DFT results

Compound & System & Theory & Remark & Result \\
\hline
bare W(110) & dimethylbis(methylcyclopentadienyl)hafnium adsorbed on a full inhibitor layer of aniline (bound by aniline → C6H6N* + ½ H2; 2.7 per nm²), 1.48 nm² cell, gas at 10 Pa & transition-state theory on r²SCAN+rVV10 & not checked against measurements; with estimated vibrations & log10 of the equilibrium fractional coverage by the intact molecule, ignoring reactions (250 °C) -6.9 \\
amorphous Al2O3 surface bearing 7.2 OH groups per nm² & reaction O-H* + Si3H8 → O-SiH(SiH3)2* + H2, at a gas pressure of 10 Pa, in a 1.11 nm² simulation cell & transition-state theory on rev-vdW-DF2//r²SCAN+rVV10 & this method missed its lab check on sticking probabilities; a higher saddle may lie on the way; an unconfirmed saddle; an upper limit; from a constrained structure, not a true saddle; includes a surface proton's move; one patch of a glass that a learned potential made; other bonds change too; the slab has a lower form & log10 of the net rate per site in s⁻¹, ignoring competing reactions (150 °C) -6.2; log10 of the net rate per site in s⁻¹, ignoring competing reactions (250 °C) -5.4; log10 of the net rate per site in s⁻¹, ignoring competing reactions (350 °C) -4.8; log10 of the net rate per site in s⁻¹, ignoring competing reactions (450 °C) -4.3 \\
bare molybdenum(110) & dicarbonyl(methylcyclopentadienyl)(nitrosyl)molybdenum adsorbed on a full inhibitor layer of (dimethylamino)trimethylsilane (bound by SiMe3(NMe2) → SiC5H14N* + ½ H2; 2.0 per nm²), less one molecule per cell,, slab cell with a surface area of 1.54 nm² & r²SCAN+rVV10 & the adsorbed molecule has taken so much charge that it has all but reacted & shortest distance from the molecule's Mo to the surface's Mo 2.70 Å \\
dimerized (100) face of Si0.5Ge0.5 (2×1 reconstruction, every dimer atom singly H-terminated) & reaction Si-H* + Hf(NEtMe)4 → Si-Hf(NEtMe)3* + HNEtMe (Hf(NEtMe)4 = tetrakis(ethylmethylamido)hafnium), slab cell with a surface area of 1.22 nm² & optB88-vdW//r²SCAN+rVV10 & not checked against measurements; one random arrangement of the alloy & reaction energy (from the separated reactants to the adsorbed products) -0.77 eV; reaction energy (from the separated reactants to the separated products) -0.27 eV; reaction energy (from the separated reactants to the separated products, with the surface annealed) -0.41 eV; desorption energy of the gaseous product 0.50 eV \\
unpassivated (111)-oriented CoSi2 with a terminal Si-Co-Si trilayer & reaction MoCl5 → MoCl4* + Cl* at a full inhibitor layer of butanethiol (bound by BuSH → C4H9S* + H*; 3.6 per nm²), at a gas pressure of 10 Pa, in a 1.10 nm² simulation cell & transition-state theory on optB88-vdW//r²SCAN+rVV10 & not checked against measurements; a product has no bond to the surface, and might desorb; each molecule is taken to wait as the bound ion; from a constrained structure, not a true saddle; the adsorbed precursor is ionized, so this holds only at about one per cell; the product can fall back, so it assumes a further step that takes 1 s; with estimated vibrations & log10 of the net rate per site in s⁻¹, ignoring competing reactions (250 °C) -3.1; log10 of the net rate per site in s⁻¹, ignoring competing reactions (400 °C) -3.1; log10 of the net rate per site in s⁻¹, ignoring competing reactions (550 °C) -4.9 \\
amorphous Si3N4, surface groups: 4.3 NH2/nm² + 4.3 NH/nm² & reaction N-H* + MoO2Cl2 → N-MoO2Cl* + HCl at a full inhibitor layer of octylphosphonic acid (bound by OctPO3H2 + NH2* → PC8H18O3* + NH3; 4.3 per nm²), slab cell with a surface area of 1.16 nm² & optB88-vdW//r²SCAN+rVV10 & not checked against measurements; from a constrained structure, not a true saddle; its edge-sharing tetrahedra may be unusually reactive; one patch of a glass that a learned potential made; other bonds change too; the slab has a lower form; the true top may be higher & transition-state energy (relative to the separated reactants) 1.46 eV; activation barrier (from the adsorbed state) 1.94 eV \\
amorphous SiO2 surface bearing 4.1 OH groups per nm² & reaction O-[C3H9Si]* + Cu(hfac)2 → O-Cu(hfac)* + [C3H9Si]hfac (Cu(hfac)2 = bis(hexafluoroacetylacetonato)copper) at a full inhibitor layer of (dimethylamino)trimethylsilane (bound by SiMe3(NMe2) + H* → SiC3H9* + C2H7N; 2.8 per nm²), less one molecule per cell,, at a gas pressure of 10 Pa, in a 1.45 nm² simulation cell & transition-state theory on rev-vdW-DF2//r²SCAN+rVV10 & not checked against measurements; from a constrained structure, not a true saddle; one patch of a glass that a learned potential made; the slab has a lower form; with estimated vibrations & log10 of the net rate per site in s⁻¹, ignoring competing reactions (150 °C) -21.1; log10 of the net rate per site in s⁻¹, ignoring competing reactions (250 °C) -17.6; log10 of the net rate per site in s⁻¹, ignoring competing reactions (350 °C) -15.1 \\
bare copper(111) & reaction [C6H13S]* + Ru(tmm)(CO)3 → [C6H13S]Ru(tmm)(CO)2* + CO (Ru(tmm)(CO)3 = tricarbonyl(trimethylenemethane)ruthenium) at a full inhibitor layer of hexanethiol (bound by HexSH → C6H13S* + ½ H2; 6.1 per nm²), at a gas pressure of 10 Pa, in a 1.48 nm² simulation cell & transition-state theory on r²SCAN+rVV10 & not checked against measurements; a structure isn't fully relaxed; from a constrained structure, not a true saddle; its electronic state is in doubt; the final products' energy is unknown; with estimated vibrations & log10 of the net rate per site in s⁻¹, ignoring competing reactions (150 °C) -108.7; log10 of the net rate per site in s⁻¹, ignoring competing reactions (250 °C) -88.2; log10 of the net rate per site in s⁻¹, ignoring competing reactions (350 °C) -74.2 \\
hydroxylated m-ZrO2(-111) with 4.5 × 10¹⁴ bridging OH/cm² & HfCl4 adsorbed on a full inhibitor layer of acetic acid (bound by AcOH + OH* → C2H3O2* + H2O; 4.5 per nm²), less one molecule per cell,, slab cell with a surface area of 1.33 nm² & HSE06-D3(BJ)//r²SCAN+rVV10 & not checked against measurements & molecular adsorption energy (negative if bound) -2.52 eV \\
monoclinic HfO2(001) (aminated, bridging NH2: 3.8 nm⁻², bridging OH: 3.8 nm⁻²) & reaction C4H9S* + H* → BuSH at a full inhibitor layer of butanethiol (bound by BuSH + NH2* → C4H9S* + NH3; 3.8 per nm²), slab cell with a surface area of 1.06 nm² & r²SCAN+rVV10 & this method missed its lab check on layers' densities and losses; a lower path may exist; the slab has a lower form & activation barrier 1.10 eV \\
OH-terminated disordered RuO2 layer on Ru(0001) at 3.8 OH/nm², modelling native ruthenium oxide & reaction C4H9S* + H2 → BuSH + H* at a full inhibitor layer of butanethiol (bound by BuSH + OH* → C4H9S* + H2O; 3.8 per nm²), slab cell with a surface area of 1.57 nm² & r²SCAN+rVV10 & this method missed its lab check on layers' densities and losses; one patch of a glass that a learned potential made & reaction energy (from the separated reactants to the separated products, with the surface annealed) 1.27 eV \\
Si(100)(2×1) saturated with one OH/H pair per dimer (all OH on one side of the row) & reaction O-H* + Hf(MeCp)2Me(OMe) → O-Hf(MeCp)2Me* + MeOH (Hf(MeCp)2Me(OMe) = methoxo(methyl)bis(methylcyclopentadienyl)hafnium), slab cell with a surface area of 1.18 nm² & ωB97M-V//r²SCAN+rVV10 & not checked against measurements & reaction energy (from the separated reactants to the adsorbed products) -1.41 eV; reaction energy (from the separated reactants to the separated products) -0.69 eV; desorption energy of the gaseous product 0.72 eV \\
amorphous TiO2 (4.1 OH/nm²) after the reaction Mo(C6H6)2 → Mo(C6H6)* + C6H6 & reaction Mo(C6H6)* + H2 → MoH(C6H6)* + H* (with that H on an atom that held the fragment), slab cell with a surface area of 1.46 nm² & r²SCAN+rVV10 & one patch of a glass that a learned potential made; the precursor's own reaction is doubtful; the reference surface relaxed to a lower form & length of the new H-O bond in the product 0.96 Å; length of the new Mo-H bond in the product 1.72 Å \\
bare NiAl(110) versus methylated amorphous SiO2 (a model of SiOCH), with 2.8 Si-CH3 and 1.4 OH per nm² & initial uptake of bis(ethylcyclopentadienyl)ruthenium with no inhibitor, precursor at 10 Pa & transition-state theory on rev-vdW-DF2//r²SCAN+rVV10 (no better than guessing on published processes) & this method missed its lab check on sticking probabilities; first steps on ideal surfaces, not a film's selectivity; one patch of a glass that a learned potential made; the limits are for a further step that takes 1 s or no time; the slab may have a lower form; this approach missed its lab check on selectivity; uptake on NiAl(110) may be too high; uptake on SiOCH may be too high & lower limit of log10 of the uptake rate on NiAl(110) over that on SiOCH (150 °C) 15.3; upper limit of log10 of the uptake rate on NiAl(110) over that on SiOCH (150 °C) 18.3 \\
amorphous WO3 with 4.1 × 10¹⁴ OH/cm² (model of W native oxide) & reaction O-H* + MoO2Cl2 → O-MoO2Cl* + HCl at a full inhibitor layer of butylphosphonic acid (bound by BuPO3H2 + OH* → PC4H10O3* + H2O; 1.4 per nm²), slab cell with a surface area of 1.46 nm² & HSE06-D3(BJ)//r²SCAN+rVV10 & not checked against measurements; an unconfirmed saddle; one patch of a glass that a learned potential made & transition-state energy (relative to the separated reactants) -0.37 eV; activation barrier (from the adsorbed state) 0.45 eV; shift of the transition-state energy by the inhibitor (inhibited less uninhibited surface, each at its best site) -0.05 eV \\
H-terminated Ge(100)-(2×1), one H per surface dimer atom & reaction Ru(tmm)(CO)3 → Ru(tmm)(CO)2* + CO (Ru(tmm)(CO)3 = tricarbonyl(trimethylenemethane)ruthenium), at a gas pressure of 10 Pa, in a 1.28 nm² simulation cell & transition-state theory on r²SCAN+rVV10 & this method missed its lab check on sticking probabilities; with estimated vibrations & log10 of the net rate per site in s⁻¹, ignoring competing reactions (150 °C) -14.3; log10 of the net rate per site in s⁻¹, ignoring competing reactions (250 °C) -11.4; log10 of the net rate per site in s⁻¹, ignoring competing reactions (350 °C) -9.4; log10 of the net rate per site in s⁻¹, ignoring competing reactions (450 °C) -8.0 \\
Co(0001) with 1 ML of H in fcc hollow sites & reaction Mo(CO)6 → Mo(CO)5* + CO*, slab cell with a surface area of 0.84 nm² & RPBE//r²SCAN+rVV10 & not checked against measurements & reaction energy (from the separated reactants to the adsorbed products) 1.76 eV \\
amorphous MoO3 with 4.1 OH per nm² (a model of molybdenum's native oxide), carrying the product of Ru(PhEt)(Et-chd) → Ru(PhEt)* + Et-chd & reaction Ru(PhEt)* + H2 → Ru(H2)* + PhEt, slab cell with a surface area of 1.46 nm² & optB88-vdW//r²SCAN+rVV10 & not checked against measurements; a lower path may exist; a structure isn't fully relaxed; from a constrained structure, not a true saddle; includes a rearrangement of the surface; its electronic state is in doubt; one patch of a glass that a learned potential made; the precursor's own reaction is doubtful & activation barrier (from the adsorbed state) 0.64 eV \\
AlN(0001) with 0.75 ML NH2 and 0.25 ML NH3 on the surface Al atoms, after the reaction N-H* + MoO2Br2 → N-MoO2Br* + HBr & reaction MoO2Br* + H2 → MoHOBr(OH)*, at a gas pressure of 10 Pa, in a 1.00 nm² simulation cell & transition-state theory on r²SCAN+rVV10 & not checked against measurements; the adsorbed and transition states count from slightly different forms of the surface; the polar slab has an unscreened field; the precursor's own reaction is doubtful; the product can fall back, so it assumes a further step that takes 1 s; the reference surface relaxed to a lower form; with estimated vibrations & log10 of the net rate per site in s⁻¹, ignoring competing reactions (150 °C) -19.9; log10 of the net rate per site in s⁻¹, ignoring competing reactions (250 °C) -18.0; log10 of the net rate per site in s⁻¹, ignoring competing reactions (350 °C) -16.8; log10 of the net rate per site in s⁻¹, ignoring competing reactions (450 °C) -15.8 \\
pristine TiN(100) & reaction [C5H4N]* + Mo(CO)6 → [C5H4N]Mo(CO)5* + CO at a full inhibitor layer of pyridine (bound by pyridine → C5H4N* + ½ H2; 4.5 per nm²), slab cell with a surface area of 1.78 nm² & rev-vdW-DF2//r²SCAN+rVV10 & not checked against measurements; from a constrained structure, not a true saddle; its electronic state is in doubt & activation barrier (from the adsorbed state) 5.62 eV \\
bare platinum(111) & HfCl4 adsorbed on a full inhibitor layer of butylphosphonic acid (bound by BuPO3H2 → PC4H10O3* + ½ H2; 4.8 per nm²), less one molecule per cell,, slab cell with a surface area of 1.67 nm² & transition-state theory on r²SCAN+rVV10 & not checked against measurements; the reference layer relaxed to a lower form; with estimated vibrations & Arrhenius activation energy of molecular desorption (250 °C) 2.53 eV; log10 of the prefactor of molecular desorption in s⁻¹ (250 °C) 17.2; log10 of the rate constant of molecular desorption in s⁻¹ (150 °C) -13.0; log10 of the rate constant of molecular desorption in s⁻¹ (250 °C) -7.2; log10 of the rate constant of molecular desorption in s⁻¹ (350 °C) -3.3 \\
clean c-TaN(100), distorted & reaction Si(nPr)(OMe)3 → C6H15O3Si* + H* (by C-H scission, with the H going to the surface's N; Si(nPr)(OMe)3 = trimethoxy(propyl)silane), slab cell with a surface area of 1.54 nm² & r²SCAN+rVV10 & a structure isn't fully relaxed; the ideal slab's distortion is peculiar to this cell & H-N distance at the transition state (a bond that the reaction forms) 1.28 Å; C-H distance at the transition state (a bond that the reaction breaks) 1.51 Å; lower bound on the transition state's imaginary frequency 1305 cm-1 \\
bare ruthenium(0001) & (cyclopentadienyl)tris(dimethylamido)hafnium adsorbed on a full inhibitor layer of butyl(dimethylamino)dimethylsilane (bound by SiMe2(nBu)(NMe2) → SiC8H20N* + ½ H2; 1.9 per nm²), at a gas pressure of 10 Pa, in a 1.57 nm² simulation cell & transition-state theory on rev-vdW-DF2//r²SCAN+rVV10 & not checked against measurements; with estimated vibrations & log10 of the equilibrium fractional coverage by the intact molecule, ignoring reactions (250 °C) -9.6 \\
clean (001) surface of C54-TiSi2 & tetrakis(dimethylamido)hafnium adsorbed on a full inhibitor layer of acetic acid (bound by AcOH → C2H3O2* + H*; 3.2 per nm²), less one molecule per cell,, slab cell with a surface area of 1.57 nm² & transition-state theory on r²SCAN+rVV10 & not checked against measurements; the slab has a lower form; with estimated vibrations & Arrhenius activation energy of molecular desorption (250 °C) 2.27 eV; log10 of the rate constant of molecular desorption in s⁻¹ (150 °C) -2.9; log10 of the rate constant of molecular desorption in s⁻¹ (250 °C) 2.3; log10 of the rate constant of molecular desorption in s⁻¹ (350 °C) 5.8 \\